First-principles data

Q: What does r2SCAN on r2SCAN+rVV10 geometries give for a Cl atom (bonded to Ta, and to Si of the surface) of intact adsorbed TaCl5 on pristine (010) facet of Pnma NiSi (smallest lattice constant b) (coverage 0.89 × 10¹⁴ cm⁻²) (remark: the thin slab distorts; the surface is metastable, as it has a lower form; at best metastable, as a reacted form is lower)?
A: The ground-state partial charge on Cl from Bader analysis is -0.73 e, the Bader charge on core-ionised Cl, counting the hole's positive charge is -0.10 e and the change in adsorbate Bader electron population from the ground state to the core-hole state (overestimates electron transfer) is 0.55.

Q: What does CCSD(T)//ωB97X-D3(BJ) give for the gas-phase dissociative electron attachment e⁻ + GeMeCl → GeMe⁻ + Cl (remark: not checked against measurements)?
A: The Eth (thermochemical, 0 K) is 3.30 eV.

Q: What does ωB97X-D3(BJ) give for the transition state of the gas-phase oxidative addition Ir(acac)(CO) + NH3 → IrH(acac)(NH2)(CO) (singlet path; acac: acetylacetonate)?
A: The length of the breaking N–H bond is 1.52 angstrom, the Mayer bond index of the breaking N···H bond is 0.33, the length of the developing iridium–nitrogen bond is 2.04 angstrom, the Mayer bond order of the incipient Ir···N bond is 0.76, the length of the developing iridium–hydrogen bond is 1.59 angstrom and the Mayer bond order of the incipient Ir···H bond is 0.71.

Task: estimate the r2SCAN+rVV10 result for Cu2 cluster adsorbed on clean NiAl(110) (lowest-energy structure found, unreacted with the surface) (remark: this method missed its lab check).
Answer: per-atom dissociation energy of the supported cluster into isolated adatoms 0.06 eV, energy to remove one atom from the cluster as an isolated adatom 0.11 eV, E_f/atom, referenced to the bulk metal 0.62 eV and per-atom atomisation energy of the adsorbed cluster into gas-phase atoms, leaving the clean slab 3.52 eV

Q: What does rev-vdW-DF2 give for dissociation of adsorbed AlH(CH3)Br into AlH(CH3)* and Br* on Al-terminated Al3Ti(110) (remark: this method puts whole depositions too far uphill)?
A: The energy change of the surface reaction, each species adsorbed on its own is 0.15 eV.

Task: estimate the RPBE//rev-vdW-DF2 result for the reaction CH2CHCH2* → CH2CHCH* + H* on Co/Si-terminated CoSi(100) precovered with 13.7 Si per nm² (1.17 nm² cell) (remark: the surface itself rearranges; the layer rearranges into a higher form than its reference, and a lower one may exist; the barrier may be far too high, as the path may not begin at the reactant's lowest pose).
Answer: energy barrier for the surface reaction from the adsorbed initial state 1.84 eV

Task: estimate the scalar-relativistic CCSD(T) result for an isolated neutral Zr–La atom pair (head-on approach along the lowest potential curve found, at the stated c.m. energy) (remark: not checked against measurements).
Answer: internuclear separation at closest approach for E = 1000 eV 0.708 angstrom and internuclear separation at closest approach for E = 3000 eV 0.508 angstrom

Q: What does optB88-vdW//rev-vdW-DF2 give for the reaction RuCl2(CO)3(g) + 3 [Al(CH3)2Cl]2(g) → RuAl2(s) + 4 Al(CH3)Cl2(g) + 3 CO(g) + 8 CH3(g) (remark: this method missed its lab check, putting depositions too far uphill)?
A: The electronic reaction energy ΔEr is 16.77 eV, the reaction free energy at 200 °C with each gas at 1 bar is 8.02 eV, the reaction free energy at 300 °C with each gas at 1 bar is 6.43 eV and the reaction free energy at 400 °C with each gas at 1 bar is 4.85 eV.